Simulation summary

With r2SCAN meta-GGA, we obtain for β-NaGaO$_{2}$ a mean Bader charge on sodium atoms of 0.87 e, a mean Bader charge on gallium atoms of 1.91 e and a mean Bader charge on oxygen atoms of -1.39 e.

With r2SCAN meta-GGA, we obtain for Co$_{3}$CuGa$_{4}$ [No. 123] a mean Bader charge on cobalt atoms of -0.33 e, a mean Bader charge on copper atoms of -0.18 e and a mean Bader charge on gallium atoms of 0.29 e.

Calculations on C$_{11}$H$_{13}$CrNO$_{5}$S [No. 2] with r²SCAN+rVV10 yield a mean Bader charge on nitrogen atoms of -1.29 e, a mean Bader charge on hydrogen atoms of 0.10 e, a mean Bader charge on chromium atoms of 1.25 e, a mean Bader charge on carbon atoms of 0.44 e, a mean Bader charge on oxygen atoms of -1.23 e and a mean Bader charge on sulfur atoms of 0.06 e.

Calculations on Tl$_{3}$AcAs$_{2}$O$_{6}$ [No. 164] with r2SCAN meta-GGA yield a mean Bader charge on thallium atoms of 0.72 e, a mean Bader charge on actinium atoms of 2.32 e, a mean Bader charge on arsenic atoms of 1.70 e and a mean Bader charge on oxygen atoms of -1.31 e.

Calculations on Tm$_{5}$Zr$_{3}$Ni$_{16}$As$_{12}$ [No. 189] with r2SCAN meta-GGA yield a mean Bader charge on thulium atoms of 1.69 e, a mean Bader charge on zirconium atoms of 1.63 e, a mean Bader charge on nickel atoms of -0.17 e and a mean Bader charge on arsenic atoms of -0.88 e.

Calculations on Ti$_{4}$C$_{2}$PS [No. 187] with r2SCAN meta-GGA yield a mean Bader charge on titanium atoms of 1.65 e, a mean Bader charge on carbon atoms of -1.99 e, a mean Bader charge on phosphorus atoms of -1.33 e and a mean Bader charge on sulfur atoms of -1.29 e.

Calculations on Ba$_{4}$Rh$_{2}$AgZn [No. 187] with r²SCAN+rVV10 yield a mean Bader charge on barium atoms of 0.83 e, a mean Bader charge on rhodium atoms of -1.20 e, a mean Bader charge on silver atoms of -0.62 e and a mean Bader charge on zinc atoms of -0.28 e.

With r²SCAN+rVV10, we obtain for cubic K$_{3}$Bi [No. 225] a mean Bader charge on potassium atoms of 0.69 e and a mean Bader charge on bismuth atoms of -2.08 e.

With r2SCAN meta-GGA, we obtain for Zr3CBi [Cmcm] a mean Bader charge on zirconium atoms of 1.29 e, a mean Bader charge on carbon atoms of -2.27 e and a mean Bader charge on bismuth atoms of -1.59 e.

With r2SCAN meta-GGA, we obtain for Sc$_{4}$MgCo [No. 216] a mean Bader charge on scandium atoms of 1.00 e, a mean Bader charge on magnesium atoms of -0.54 e and a mean Bader charge on cobalt atoms of -2.93 e.

Calculations on Cs$_{2}$Cu$_{2}$HfTe$_{4}$ [No. 21] with r²SCAN+rVV10 yield a mean Bader charge on cesium atoms of 0.76 e, a mean Bader charge on copper atoms of 0.15 e, a mean Bader charge on hafnium atoms of 1.70 e and a mean Bader charge on tellurium atoms of -0.88 e.

With r2SCAN meta-GGA, we obtain for AgSe2 [Pnnm] a mean Bader charge on silver atoms of 0.41 e and a mean Bader charge on selenium atoms of -0.20 e.

With r2SCAN meta-GGA, we obtain for RbEu$_{2}$F$_{7}$ [No. 65] a mean Bader charge on rubidium atoms of 0.93 e, a mean Bader charge on europium atoms of 2.32 e and a mean Bader charge on fluorine atoms of -0.80 e.

With r2SCAN meta-GGA, we obtain for Hf$_{4}$Co$_{7}$Ge$_{6}$ [No. 229] a mean Bader charge on hafnium atoms of 1.69 e, a mean Bader charge on cobalt atoms of -0.44 e and a mean Bader charge on germanium atoms of -0.61 e.

With r²SCAN+rVV10, we obtain for CoVSe$_{4}$ [No. 31] a mean Bader charge on cobalt atoms of 0.47 e, a mean Bader charge on vanadium atoms of 1.40 e and a mean Bader charge on selenium atoms of -0.47 e.

Calculations on Rb$_{2}$KAg$_{3}$P$_{2}$ [No. 166] with r²SCAN+rVV10 yield a mean Bader charge on rubidium atoms of 0.73 e, a mean Bader charge on potassium atoms of 0.81 e, a mean Bader charge on silver atoms of -0.10 e and a mean Bader charge on phosphorus atoms of -0.99 e.